1. FeAl3Si2 [Pbcn], Zn substituting for Si, 1 in 8: HSE06 ΔE_sub 0.6 eV
2. V₂SnPt₂Se₁₀ [Cm], two-dimensional structure, 1 layer: r²SCAN+D3(BJ) energy of cleavage 0.4 J/m2
3. WMo3S2Se6 [Pm], neutral Mo vacancy (site 3 of 3), 24-atom cell: HSE06 (remark: doubtful: the cell, or its vacuum, may be too small for this result) calculated maximum gap around the Fermi energy 0.322 eV, calculated electronic gap between occupied and empty levels 0.322 eV
4. Zr₄IrPt₇Ag₄ [Immm], middle pair: MS-B86bl electronic density of states near the Fermi level (within about 0.4 eV) 0.368 states/eV per atom